DFT results

We ran r2SCAN+rVV10 on Al/P co-substituted HfO2 (monoclinic, P21/c) with cation fractions of 3.12% and 3.12%, respectively (stress-free, one quasi-random Hf30AlPO64 cell) and found that its mean Born effective charge on Al atoms is 3.45 e, its mean Born effective charge on Hf atoms is 5.12 e, its mean Born effective charge on P atoms is 4.15 e and its mean Born effective charge on O atoms is -2.52 e.